First-principles data

aluminum niobate [Cmmm, orthorhombic]; RPA@r2SCAN; formation energy: -2.97 eV/atom